1. EtOH adsorbed on amorphous SiO2 with 4.1 OH per nm², coverage 0.69 per nm², intact: r2SCAN+rVV10 (remark: one small patch, and a learned potential made the glass; the surface is metastable, as it has a lower form) shortest hydrogen bond (O-H···O, from the surface's H to the acceptor) 1.59 Å, largest change in C-O bond length on adsorption 0.015 Å, largest change in O-H bond length on adsorption 0.012 Å